Relaxed structures from a DFT study of Ge on As's site at the As core of the perfect 60° dislocation in GaAs (F-43m)

They can include metastable forms and reference structures, such as a clean host or a free molecule. Learned potentials proposed many of the starting structures, and made any amorphous part.

The defect in the dipole's cell (As287Ga288Ge, charge +1), relaxed in r2SCAN:
576
Lattice="18.9511 -19.7375 -0.8986 22.6495 19.7375 0.508 0 0 16.0337" pbc="T T T"
As 24.824 -0.432 -0.227
As 23.014 -3.705 0.009
Ga 18.333 -2.874 -0.01
Ga 25.323 -2.87 0.013
Ga 23.185 -6.171 0.139
As 16.092 -3.749 0.08
As 20.646 -16.862 0.211
Ga 23.035 -16.035 0.207
As 23.199 -13.563 0.238
As 25.61 -10.274 0.231
Ga 20.935 -9.454 0.221
As 20.876 -6.991 0.16
As 27.96 -6.919 0.206
Ga 16.269 -6.19 0.218
As 30.337 -3.435 0.189
Ga 16.121 -16.039 0.267
As 16.279 -13.584 0.328
Ga 25.571 -12.771 0.253
Ga 18.585 -12.744 0.266
As 18.628 -10.286 0.267
Ga 27.957 -9.44 0.271
Ga 30.301 -5.993 0.272
Ga 14.073 -9.482 0.383
As 14.013 -7.059 0.385
Ga 11.639 -3.006 0.405
As 11.123 -0.639 0.368
As 11.788 -10.291 0.513
Ga 32.876 -2.742 0.496
Ga 9.477 -6.367 0.62
As 7.163 -7.05 0.726
As 40.426 -0.437 0.665
As 33.501 -0.321 0.741
Ga 35.911 0.44 0.696
As 9.469 -3.989 0.751
As 36.459 2.864 0.84
Ga 5.171 -2.847 0.878
Ga 1.197 0.441 1.048
Ga 32.141 3.968 1.01
Ga 34.447 7.041 0.962
As 5.72 -0.447 1.072
Ga 8.136 0.391 1.062
Ge 8.825 2.75 1.145
As 29.904 3.11 1.149
As 32.133 6.356 1.064
Ga 27.564 7.076 1.244
Ga 29.816 10.281 1.165
Ga 11.27 3.403 1.264
As 11.322 5.988 1.251
Ga 13.634 6.924 1.327
As 13.659 9.448 1.275
As 27.523 9.496 1.26
Ga 15.999 10.271 1.349
Ga 25.331 13.59 1.341
Ga 25.449 3.742 1.418
As 18.402 6.151 1.41
As 25.314 6.188 1.357
Ga 20.707 6.98 1.406
As 20.668 9.443 1.377
Ga 22.971 10.28 1.352
As 23.028 12.737 1.381
As 16.065 12.76 1.355
Ga 18.423 13.556 1.397
As 25.507 16.04 1.423
As 14.435 -0.533 1.544
As 16.25 2.838 1.465
As 23.212 2.86 1.51
Ga 18.552 3.685 1.495
As 18.623 16.021 1.46
Ga 20.996 16.863 1.467
Ga 16.668 0.392 1.666
Ga 23.623 0.42 1.735
As 21.363 -0.438 1.751
As 28.274 -0.358 1.776
As 19.515 -3.713 2.017
Ga 21.795 -2.879 1.982
As 26.604 -3.656 2.062
Ga 14.925 -2.913 2.063
Ga 28.951 -2.772 2.122
Ga 30.27 0.902 2.071
Ga 19.536 -16.027 2.221
Ga 22.049 -12.739 2.239
As 22.098 -10.269 2.229
Ga 24.43 -9.452 2.223
As 17.422 -7.011 2.224
As 24.39 -6.974 2.159
Ga 19.702 -6.17 2.154
Ga 26.719 -6.137 2.185
As 17.198 -16.886 2.26
As 19.715 -13.566 2.264
Ga 15.185 -12.732 2.345
As 29.12 -10.318 2.294
Ga 17.488 -9.46 2.274
As 31.477 -6.886 2.308
As 15.203 -10.297 2.374
Ga 12.873 -6.262 2.404
As 12.743 -3.852 2.389
Ga 10.643 -9.523 2.539
Ga 33.853 -6.124 2.454
As 34.015 -3.639 2.507
As 10.616 -7.126 2.598
Ga 36.45 -2.865 2.57
As 36.968 -0.434 2.689
Ga 39.35 0.417 2.678
Ga 6.076 -6.205 2.753
Ga 8.464 -3.088 2.799
Ga 32.571 0.727 2.79
As 6.162 -3.777 2.859
Ga 35.463 3.787 2.862
As 35.542 6.208 2.946
As 2.272 -0.414 3.047
As 33.172 3.083 2.984
As 9.05 -0.731 3.085
Ga 4.653 0.445 3.065
As 5.206 2.867 3.117
Ga 7.682 3.616 3.103
Ga 30.999 7.115 3.091
As 30.966 9.516 3.148
Ga 28.765 3.905 3.17
As 7.758 6.118 3.177
As 28.719 6.312 3.231
Ga 10.138 6.886 3.221
As 12.67 2.715 3.299
As 24.112 9.456 3.349
Ga 12.486 10.318 3.257
Ga 26.393 10.306 3.28
As 26.427 12.742 3.329
Ga 13.14 0.259 3.429
As 26.6 2.914 3.429
Ga 14.98 3.633 3.429
As 14.875 6.121 3.353
As 21.881 6.159 3.415
Ga 17.199 6.963 3.399
Ga 24.16 7.006 3.364
As 17.178 9.442 3.362
Ga 19.505 10.262 3.381
As 19.572 12.729 3.399
Ga 21.9 13.565 3.394
Ga 24.434 16.893 3.44
As 19.766 2.858 3.525
Ga 22.041 3.702 3.498
As 22.1 16.023 3.462
As 17.895 -0.441 3.718
Ga 20.158 0.412 3.714
Ga 27.046 0.497 3.728
As 24.824 -0.432 3.782
As 23.014 -3.705 4.017
Ga 18.333 -2.874 3.998
Ga 25.323 -2.87 4.022
Ga 23.184 -6.171 4.147
As 16.091 -3.749 4.086
As 20.636 -16.861 4.224
Ga 23.019 -16.03 4.209
As 23.194 -13.559 4.247
As 25.607 -10.264 4.244
Ga 20.934 -9.454 4.229
As 20.876 -6.991 4.168
As 27.96 -6.919 4.214
Ga 16.27 -6.19 4.226
As 30.337 -3.435 4.198
Ga 16.121 -16.039 4.275
As 16.279 -13.584 4.337
Ga 25.56 -12.755 4.259
Ga 18.585 -12.744 4.273
As 18.628 -10.286 4.275
Ga 27.957 -9.44 4.277
Ga 30.301 -5.993 4.28
Ga 14.073 -9.481 4.392
As 14.013 -7.059 4.393
Ga 11.645 -3.014 4.413
As 11.133 -0.647 4.386
As 11.788 -10.292 4.521
Ga 32.876 -2.742 4.504
Ga 9.479 -6.372 4.629
As 7.164 -7.051 4.734
As 40.424 -0.438 4.674
Ga 35.911 0.44 4.704
As 9.474 -3.994 4.761
As 33.501 -0.321 4.75
As 36.459 2.864 4.848
Ga 5.176 -2.848 4.885
Ga 32.141 3.968 5.018
Ga 34.447 7.041 4.971
As 5.714 -0.435 5.076
Ga 8.145 0.344 5.065
Ga 1.196 0.441 5.055
As 32.133 6.356 5.073
As 8.816 2.758 5.155
As 29.904 3.11 5.157
Ga 29.816 10.28 5.174
Ga 11.35 3.442 5.267
As 11.313 5.999 5.255
Ga 13.645 6.918 5.333
Ga 27.564 7.075 5.252
As 13.656 9.442 5.283
As 27.523 9.495 5.268
Ga 25.333 13.592 5.349
Ga 25.449 3.742 5.427
As 18.404 6.152 5.417
As 25.314 6.188 5.365
Ga 20.709 6.981 5.414
As 20.669 9.443 5.386
Ga 15.998 10.268 5.357
Ga 22.972 10.281 5.361
As 23.029 12.739 5.39
As 16.063 12.757 5.363
Ga 18.422 13.554 5.405
As 25.509 16.043 5.431
As 16.255 2.836 5.474
As 23.213 2.86 5.518
Ga 18.556 3.686 5.505
As 18.622 16.019 5.469
Ga 20.995 16.863 5.475
As 14.444 -0.536 5.553
Ga 16.675 0.391 5.677
Ga 23.623 0.42 5.743
As 21.363 -0.437 5.758
As 28.274 -0.358 5.784
As 19.515 -3.713 6.025
Ga 21.795 -2.879 5.99
As 26.604 -3.656 6.071
Ga 14.929 -2.917 6.072
Ga 28.951 -2.772 6.13
Ga 30.27 0.902 6.078
Ga 19.53 -16.025 6.231
Ga 22.045 -12.736 6.248
As 22.096 -10.268 6.238
Ga 24.427 -9.448 6.235
As 17.422 -7.011 6.231
As 24.389 -6.971 6.169
Ga 19.702 -6.17 6.162
Ga 26.719 -6.137 6.194
As 17.194 -16.886 6.271
As 19.712 -13.565 6.273
As 29.118 -10.32 6.302
Ga 17.488 -9.46 6.282
As 31.476 -6.889 6.316
Ga 15.185 -12.732 6.353
As 15.203 -10.297 6.382
Ga 12.875 -6.264 6.414
As 12.746 -3.853 6.4
Ga 10.644 -9.524 6.549
Ga 33.853 -6.126 6.463
As 34.014 -3.64 6.516
As 10.618 -7.128 6.607
Ga 36.449 -2.866 6.579
As 36.968 -0.435 6.698
Ga 39.348 0.417 6.686
Ga 6.077 -6.204 6.761
Ga 8.465 -3.087 6.799
Ga 32.571 0.726 6.798
As 6.163 -3.775 6.867
Ga 35.462 3.786 6.87
As 33.171 3.083 6.992
As 35.542 6.208 6.954
As 9.047 -0.722 7.1
As 2.272 -0.413 7.054
Ga 4.653 0.44 7.078
As 5.203 2.867 7.115
Ga 7.659 3.619 7.148
Ga 30.999 7.115 7.1
Ga 28.765 3.905 7.179
As 7.759 6.114 7.171
As 28.719 6.312 7.239
Ga 10.14 6.885 7.239
As 30.967 9.516 7.156
As 12.668 2.709 7.318
Ga 12.487 10.315 7.266
Ga 26.394 10.307 7.288
As 26.428 12.743 7.338
Ga 13.149 0.246 7.437
As 26.601 2.914 7.437
Ga 14.987 3.636 7.433
As 14.877 6.122 7.363
As 21.882 6.159 7.424
Ga 17.202 6.964 7.408
Ga 24.161 7.007 7.373
As 17.178 9.442 7.371
As 24.113 9.457 7.358
Ga 19.506 10.262 7.389
As 19.572 12.729 7.407
Ga 21.9 13.565 7.402
Ga 24.435 16.892 7.448
As 19.768 2.858 7.534
Ga 22.043 3.703 7.507
As 22.1 16.023 7.47
As 17.899 -0.442 7.728
Ga 20.162 0.412 7.723
Ga 27.046 0.497 7.737
As 24.824 -0.432 7.79
As 23.013 -3.703 8.025
Ga 18.335 -2.875 8.007
Ga 25.323 -2.869 8.03
As 16.094 -3.75 8.095
As 20.642 -16.86 8.228
Ga 23.026 -16.028 8.223
As 25.608 -10.273 8.248
Ga 20.932 -9.453 8.238
As 20.876 -6.99 8.176
As 27.959 -6.921 8.222
Ga 16.271 -6.191 8.235
Ga 23.183 -6.167 8.156
As 30.337 -3.437 8.206
Ga 16.117 -16.039 8.285
As 16.277 -13.584 8.346
As 23.192 -13.559 8.255
Ga 25.56 -12.767 8.27
Ga 18.583 -12.742 8.283
As 18.626 -10.285 8.284
Ga 27.956 -9.443 8.288
Ga 30.301 -5.995 8.289
Ga 14.074 -9.483 8.401
As 14.015 -7.06 8.402
Ga 11.645 -3.013 8.422
As 11.137 -0.642 8.396
As 11.79 -10.294 8.53
Ga 32.875 -2.743 8.512
Ga 9.478 -6.368 8.635
As 7.164 -7.049 8.743
As 40.426 -0.437 8.682
Ga 35.91 0.44 8.713
As 9.472 -3.987 8.765
As 33.5 -0.321 8.759
Ga 5.175 -2.851 8.895
As 36.456 2.864 8.857
Ga 32.141 3.968 9.026
Ga 34.448 7.039 8.979
As 5.709 -0.436 9.089
Ga 8.136 0.336 9.086
Ga 1.198 0.441 9.064
As 32.133 6.356 9.081
As 8.822 2.746 9.158
As 29.904 3.11 9.166
Ga 29.817 10.281 9.182
Ga 11.358 3.449 9.286
As 11.314 6.001 9.269
Ga 13.649 6.919 9.345
Ga 27.564 7.076 9.261
As 13.656 9.442 9.293
As 27.523 9.496 9.276
Ga 25.451 3.743 9.435
As 18.404 6.152 9.426
As 25.314 6.188 9.373
Ga 20.709 6.981 9.423
As 20.669 9.443 9.394
Ga 15.999 10.268 9.366
Ga 22.972 10.281 9.369
As 23.029 12.739 9.398
As 16.063 12.757 9.372
Ga 18.422 13.554 9.414
Ga 25.333 13.591 9.357
As 25.508 16.043 9.44
As 16.254 2.836 9.482
As 23.214 2.86 9.526
Ga 18.556 3.686 9.512
As 18.622 16.019 9.477
Ga 20.996 16.863 9.483
As 14.446 -0.537 9.563
Ga 16.678 0.39 9.685
As 21.364 -0.437 9.768
As 28.274 -0.358 9.792
Ga 23.624 0.42 9.752
As 19.516 -3.714 10.035
Ga 21.796 -2.879 10
As 26.604 -3.656 10.078
Ga 14.93 -2.919 10.081
Ga 28.951 -2.772 10.138
Ga 30.269 0.902 10.087
Ga 19.532 -16.025 10.238
As 22.096 -10.268 10.245
Ga 24.427 -9.448 10.239
As 17.422 -7.012 10.241
As 24.389 -6.971 10.175
Ga 19.703 -6.17 10.172
Ga 26.719 -6.137 10.202
As 17.195 -16.886 10.276
As 19.712 -13.565 10.281
Ga 22.045 -12.737 10.26
As 29.118 -10.32 10.312
Ga 17.488 -9.46 10.292
As 31.476 -6.889 10.325
Ga 15.184 -12.732 10.363
As 15.203 -10.297 10.392
Ga 12.875 -6.264 10.422
As 12.746 -3.852 10.409
Ga 33.853 -6.126 10.471
As 34.014 -3.64 10.524
Ga 10.644 -9.525 10.554
As 10.618 -7.128 10.611
Ga 36.45 -2.866 10.587
As 36.968 -0.435 10.706
Ga 39.349 0.417 10.694
Ga 6.076 -6.205 10.77
Ga 8.463 -3.089 10.808
Ga 32.571 0.727 10.807
As 6.161 -3.775 10.877
Ga 35.462 3.786 10.88
As 33.171 3.083 11.001
As 35.542 6.208 10.964
As 9.041 -0.725 11.116
As 2.271 -0.413 11.064
Ga 4.652 0.439 11.094
As 5.204 2.866 11.127
Ga 30.999 7.115 11.108
Ga 7.659 3.617 11.155
Ga 28.765 3.905 11.187
As 7.76 6.113 11.182
As 28.719 6.312 11.248
As 30.967 9.516 11.164
As 12.668 2.709 11.332
Ga 10.141 6.885 11.257
Ga 12.487 10.315 11.277
Ga 26.394 10.307 11.296
As 26.427 12.743 11.346
Ga 13.149 0.244 11.447
As 26.601 2.913 11.446
Ga 14.987 3.636 11.443
As 14.877 6.122 11.374
As 21.882 6.159 11.432
Ga 17.203 6.964 11.417
Ga 24.161 7.007 11.381
As 17.178 9.442 11.38
As 24.113 9.457 11.366
Ga 19.506 10.262 11.398
As 19.572 12.729 11.416
Ga 21.9 13.565 11.411
As 19.769 2.858 11.541
Ga 22.044 3.703 11.514
As 22.1 16.023 11.479
Ga 24.435 16.892 11.458
As 17.899 -0.442 11.737
Ga 20.162 0.412 11.732
Ga 27.047 0.496 11.745
As 24.824 -0.432 11.799
As 23.014 -3.705 12.034
Ga 18.335 -2.875 12.015
Ga 25.324 -2.87 12.039
As 16.094 -3.75 12.105
As 20.639 -16.861 12.234
Ga 23.023 -16.03 12.239
Ga 20.934 -9.454 12.248
As 20.876 -6.991 12.185
As 27.96 -6.918 12.23
Ga 16.27 -6.191 12.244
Ga 23.185 -6.171 12.164
As 30.337 -3.435 12.214
Ga 16.121 -16.039 12.293
As 23.195 -13.559 12.263
Ga 25.56 -12.756 12.28
Ga 18.585 -12.744 12.292
As 18.628 -10.285 12.292
As 25.607 -10.264 12.252
Ga 27.957 -9.44 12.298
Ga 30.301 -5.993 12.297
As 16.279 -13.584 12.354
Ga 14.073 -9.481 12.409
As 14.014 -7.059 12.411
Ga 11.644 -3.012 12.432
As 11.136 -0.64 12.405
As 11.788 -10.291 12.538
Ga 32.876 -2.742 12.521
Ga 9.479 -6.374 12.64
As 40.425 -0.437 12.69
Ga 35.911 0.44 12.721
As 7.164 -7.051 12.751
As 9.474 -3.996 12.767
As 33.501 -0.321 12.767
Ga 5.175 -2.848 12.906
As 36.459 2.864 12.866
Ga 32.14 3.969 13.035
Ga 34.447 7.041 12.988
As 5.711 -0.436 13.101
Ga 8.143 0.34 13.107
Ga 1.196 0.441 13.074
As 32.133 6.356 13.09
As 8.816 2.753 13.161
As 29.904 3.11 13.175
Ga 29.816 10.28 13.19
Ga 11.353 3.442 13.303
As 11.313 5.999 13.283
Ga 27.564 7.075 13.269
As 13.656 9.443 13.302
As 27.523 9.495 13.285
Ga 25.45 3.742 13.444
As 18.404 6.152 13.435
As 25.314 6.188 13.382
Ga 13.645 6.918 13.356
Ga 20.709 6.981 13.431
As 20.669 9.443 13.403
Ga 15.999 10.268 13.375
Ga 22.972 10.281 13.377
As 23.029 12.739 13.406
As 16.064 12.758 13.38
Ga 18.422 13.555 13.423
Ga 25.332 13.592 13.366
As 25.508 16.043 13.449
As 16.258 2.838 13.489
As 23.213 2.86 13.535
Ga 18.557 3.686 13.519
As 18.622 16.02 13.485
Ga 20.995 16.863 13.492
As 14.444 -0.535 13.573
Ga 16.676 0.392 13.692
As 21.363 -0.438 13.777
As 28.274 -0.358 13.801
Ga 23.623 0.42 13.76
As 19.516 -3.713 14.043
Ga 21.796 -2.879 14.008
As 26.604 -3.656 14.087
Ga 14.928 -2.917 14.089
Ga 28.951 -2.772 14.147
Ga 30.27 0.902 14.095
Ga 19.536 -16.026 14.248
As 17.422 -7.011 14.25
As 24.391 -6.974 14.185
Ga 19.703 -6.17 14.18
Ga 26.72 -6.137 14.211
As 17.198 -16.886 14.286
As 19.715 -13.566 14.29
Ga 22.05 -12.739 14.269
As 22.098 -10.27 14.255
As 29.12 -10.316 14.319
Ga 17.488 -9.46 14.3
Ga 24.43 -9.453 14.251
As 31.477 -6.886 14.333
Ga 15.185 -12.732 14.371
As 15.203 -10.297 14.4
Ga 12.873 -6.262 14.43
As 12.744 -3.851 14.419
Ga 33.853 -6.124 14.48
As 34.015 -3.639 14.532
Ga 10.643 -9.522 14.565
As 10.616 -7.125 14.622
Ga 36.45 -2.865 14.595
As 36.969 -0.434 14.715
Ga 39.35 0.417 14.703
Ga 6.074 -6.207 14.778
Ga 8.464 -3.102 14.809
Ga 32.571 0.727 14.815
As 6.16 -3.78 14.886
Ga 35.463 3.787 14.888
As 33.172 3.083 15.009
As 35.542 6.209 14.972
As 9.019 -0.748 15.131
As 2.273 -0.413 15.072
Ga 4.654 0.446 15.108
As 5.213 2.868 15.128
Ga 30.999 7.116 15.116
Ga 7.689 3.615 15.199
Ga 28.765 3.905 15.196
As 7.759 6.12 15.177
As 30.966 9.516 15.173
As 28.719 6.312 15.256
Ga 10.139 6.888 15.273
Ga 12.486 10.319 15.285
Ga 26.393 10.305 15.304
Ga 13.136 0.26 15.447
As 12.674 2.721 15.351
Ga 14.984 3.636 15.446
As 14.876 6.124 15.384
As 21.881 6.159 15.441
Ga 17.2 6.965 15.425
Ga 24.16 7.006 15.39
As 17.179 9.443 15.388
As 24.112 9.456 15.374
Ga 19.506 10.262 15.406
As 19.572 12.729 15.424
As 26.426 12.74 15.354
Ga 21.9 13.565 15.42
As 26.6 2.914 15.454
Ga 22.041 3.702 15.523
As 22.1 16.024 15.487
Ga 24.435 16.894 15.467
As 19.766 2.858 15.55
As 17.895 -0.441 15.745
Ga 20.159 0.412 15.74
Ga 27.046 0.497 15.754
